Computed values

1. Rb2CuHgF6 (space group I4/mmm): r²SCAN+U E_above_hull 0.0 meV per atom, crystal density 5.59 g cm⁻³, formation energy with SOC -2.295 eV/atom
2. K2Np2HfSe6 (space group C2/m): r²SCAN+rVV10 NN Hf–Se separation 2.70 angstrom, NN Np–Se separation 2.92 angstrom, NN K–Se separation 3.26 angstrom
3. NbPdAl (space group Cmcm): r2SCAN E_form -0.57 eV/atom
4. PdAg2Au (space group I4/mmm): r2SCAN small-sphere absorption in water over the 400–700 nm range 25 μm²/μm³, small-sphere absorption in water over the 700–1350 nm range 5.6 μm²/μm³